According to SevenNet-l3i5 (machine-learned potential), BaSrHgGe (space group P4/nmm) has a cell volume per atom of 33.3 Å³/atom. According to HSEsol, PtPd2Se6 (space group #12) has a calculated band-gap energy of 0.00 eV. At the r2SCAN+rVV10 level, ZrVSe4 (space group #10) shows a density ρ of 5.519 g cm⁻³, a ⟨dNN⟩ of 2.570 Å, an a-axis lattice constant of 6.084 Å, a unit-cell edge length b of 3.614 Å, a c-axis length of 6.270 Å and an interaxial angle β in the conventional cell of 90.19 deg. According to PET-OMat-S (machine-learned potential), RuAsTe (space group #4) has an isotropic shear modulus μ (Hill approximation) of 75.99 GPa, a Hill-averaged Young's modulus of 188.3 GPa, an isotropic Poisson ratio (VRH) of 0.239, a longitudinal sound velocity vl (polycrystalline) of 5.162 km s⁻¹, a S-wave velocity of the polycrystalline material of 3.024 km s⁻¹ and a Debye characteristic temperature from elastic data of 366.4 K.